r2SCAN+rVV10 on r2SCAN geometries run on interstitial Ag solute atom in hydrogenated amorphous silicon carbonitride SiCN:H (39% H), Fermi level at mid-gap (remark: not checked against measurements; the glass is a bond-switching model; no lower charge was tried) finished: most stable charge state = -1 e
HSE06 on r2SCAN geometries run on Si (Fd-3m, #227), Bi on Si's site at the perfect screw dislocation, Burgers vector 1/2⟨110⟩, line along ⟨110⟩, core structure: glide set, reconstructed with a double period, one defect per 15.4 Å of line (remark: not checked against measurements) finished: most stable charge state (at the core, Fermi level at mid-gap) = 1 e, most stable charge state (in the bulk, Fermi level at mid-gap) = 1 e, transition level above the bulk valence band (+1/0, at the core) = 0.80 eV, transition level above the bulk valence band (0/-1, at the core) = 0.92 eV
r2SCAN+rVV10 on r2SCAN geometries run on single interstitial Ni atom in a-Ta3N5, Fermi level at mid-gap (remark: not checked against measurements; a learned potential made the glass) finished: most stable charge state = 2 e
HSE06 on r2SCAN geometries run on W interstitial in hydrogenated amorphous silicon nitride (a-SiN:H, 20 at.% H), Fermi level at mid-gap (remark: not checked against measurements; the glass is a bond-switching model; no lower charge was tried) finished: most stable charge state = 0.00 e
HSE06 on r2SCAN geometries run on single interstitial Co atom in a-Al3O3N, Fermi level at mid-gap (remark: not checked against measurements; a learned potential made the glass) finished: most stable charge state = 1 e
r2SCAN+rVV10 on r2SCAN geometries run on an extra Co atom in amorphous Y2O3, Fermi level at mid-gap (remark: not checked against measurements; a learned potential made the glass) finished: most stable charge state = 1 e
PBEsol on r2SCAN geometries run on Rh_i in a-SiBCN:H (8% H), Fermi level at mid-gap (remark: not checked against measurements; the glass is a bond-switching model; no lower charge was tried; the guest binds to a flaw of the glass in some cells) finished: most stable charge state = -1 e
HSE06 on r2SCAN geometries run on SiC (F-43m, #216), Ti on Si's site at the C core of the 30° Shockley partial, Burgers vector 1/6⟨112⟩, line along ⟨110⟩, glide plane (111), core structure: glide set, with its core atoms paired along the line, one defect per 12.3 Å of line (remark: not checked against measurements) finished: most stable charge state (at the core, Fermi level at mid-gap) = 0.00 e, most stable charge state (in the bulk, Fermi level at mid-gap) = 0.00 e